LiNbO3-type TaLiO$_3$, Al substitutional on Ta (Al$_{Ta}$); DD-RSH-CAM; (4+/3+) defect level above the top of the valence band 1.38 eV; (4+/3+) defect level below the bottom of the conduction band 5.24 eV
amorphous SiO$_2$ surface bearing 4.1 OH groups per nm², reaction [C2H3O2]* + Ru(EtCp)(NC4H4) → EtCp* + [C2H3O2]Ru(NC4H4) (Ru(EtCp)(NC4H4) = (ethylcyclopentadienyl)(pyrrolyl)ruthenium) at a full inhibitor layer of acetic acid (bound by AcOH + OH* → C2H3O2* + H2O; 3.4 per nm²), less one molecule per cell,, 1.45 nm² cell; rev-vdW-DF2//r²SCAN+rVV10 (remark: not checked against measurements; one patch of a glass that a learned potential made; the slab has a lower form); adsorbed-product state energy with respect to the isolated reactants 1.34 eV; ΔE$_r$ for non-interacting reactants going to non-interacting products 2.79 eV